Simulation summary

With r²SCAN+rVV10, we obtain for a surface Co atom (bonded to 9 Co, and to 2 F of the adsorbate; 0.1 Å above the adsorbate-free surface's top heavy atom) beside reacted ClF3 (split into Cl (on Co) and 3 × F (on Co)) on uncovered (0001) face of cobalt (adsorption density 1.19 nm⁻²) (remark: other products may be lower) a min. Co-Co bond distance of 2.40 Å, a longest Co–Co bond length of 2.57 Å, a shortest Co–F_ads bond distance of 2.05 Å and a maximum Co–F bond distance to the adsorbate of 2.06 Å.